| crystal | space group | system | functional | remark | result | experiment |
|---|---|---|---|---|---|---|
| scheelite-type calcium tungstate | - | +1.5% uniaxial strain parallel to [001] | G0W0+BSE | - | binding energy of the lowest zero-momentum exciton 1.425 eV; EX (lowest bright state) 4.995 eV; n_BSE(589 nm) 2.021 | unstrained CaWO4 (I41/a): refractive index 1.94 (at 420 nm) |
| AlLuB2O6 | No. 148 | +2.4% (0001) biaxial strain | HSE06+BSE | doubtful | binding energy of the lowest zero-momentum exciton 2.279 eV; EX (lowest bright state) 5.595 eV; strong optical absorption onset E_onset at 10 μm⁻¹ 5.742 eV; R(589 nm) 9.354 %; n at 589 nm 1.881 | - |